With DFT-r2SCAN, we obtain for orthorhombic Sr$_2$CuAl$_2$ (space group Immm, orthorhombic) an absorption of a small sphere in water (400 to 700 nm) of 22 μm²/μm³ and an absorption of a small sphere in water (700 to 1350 nm) of 5.3 μm²/μm³.
With DFT-r2SCAN, we obtain for monoclinic Ti$_4$AuZn$_5$ (space group C2/m, monoclinic) a formation energy of -0.25 eV/atom.
With DFT-r2SCAN, we obtain for CrB-type tantalum monoboride a width of hyperbolic range of 0.00 eV and a mean interband ε2 from 800 to 2500 nm of 32.
With r²SCAN+U, we obtain for monoclinic Mg$_2$NiTa$_2$O$_8$ (space group C2/c, monoclinic) a magnetic moment of 0.15 μB/atom.
With DFT-r2SCAN, we obtain for orthorhombic Mn$_2$Fe (space group Cmcm, orthorhombic) a unscreened plasma energy of free electrons of 3.36 eV, a least unscreened plasma energy over polarisations of 2.97 eV, a lowest plasmon of 10.73 eV, a plasmonic quality −ε1/ε2 at 633 nm of 0.06, a sunlight absorbed by an opaque piece of 42 % and a daylight through a 10 nm film of 25 %.
With DFT-r2SCAN, we obtain for hexagonal ScRhIn (space group P$\bar{6}$2m, hexagonal) a mean interband ε2 from 800 to 2500 nm of 30.
Calculations on orthorhombic Ni$_6$ZnAl$_5$ (space group Cmmm, orthorhombic) with DFT-r2SCAN yield a mean Bader basin volume (Ni) of 16.7 Å³, a mean Bader basin volume (Zn) of 11.4 Å³ and a mean Bader basin volume (Al) of 5.8 Å³.
With DFT-r2SCAN, we obtain for cubic CaHfF$_6$ (space group Fm$\bar{3}$m, cubic) an elastic constant (C11) of 164 GPa, an elastic constant (C12) of 11.0 GPa and an elastic constant (C44) of 8.7 GPa.
Calculations on monoclinic Pt$_6$B (space group C2/c, monoclinic) with DFT-r2SCAN yield an absorption of a small sphere in water (400 to 700 nm) of 19 μm²/μm³ and an absorption of a small sphere in water (700 to 1350 nm) of 3.1 μm²/μm³.
With r²SCAN+U, we obtain for monoclinic MnScF$_7$ (space group P2$_1$, monoclinic) a quadrupole coupling size (Sc) of 17.5 MHz and a highest NQR line (Sc) of 3.75 MHz.
With DFT-r2SCAN, we obtain for Sr2CaPd7Pt2 (space group R-3m) a resistivity times mean free path along worst axis of 24.3 ×10⁻¹⁶ Ω m² and a spin polarisation of current of -21 %.
With DFT-r2SCAN, we obtain for Nb2Ni2In (space group P42/mnm) a unscreened plasma energy of free electrons of 2.03 eV, a least unscreened plasma energy over polarisations of 1.56 eV, a lowest plasmon of 15.04 eV, a sunlight absorbed by an opaque piece of 40 %, a daylight through a 10 nm film of 17 % and a width of hyperbolic range of 0.00 eV.
Calculations on rhombohedral BaPb$_4$Cl$_{10}$ (space group R$\bar{3}$m, rhombohedral) with r²SCAN+rVV10 yield an energy above hull of 34 meV/atom, a cohesive energy of 3.59 eV/atom, a density of 5.06 g/cm³ and a formation energy with spin-orbit coupling of -1.654 eV/atom.
With DFT-r2SCAN, we obtain for rhombohedral Hf$_3$Ni$_8$Ga (space group R3m, rhombohedral) a magnetisation of 0.020 T and a spin polarisation at Fermi level of 8 %.
With DFT-r2SCAN, we obtain for ScMnFe (space group Imma) a resistivity times mean free path along worst axis of 20.7 ×10⁻¹⁶ Ω m².
With DFT-HSE06, we obtain for Sr3Ce2PuN6 (space group #12) a calculated least direct gap of 1.45 eV.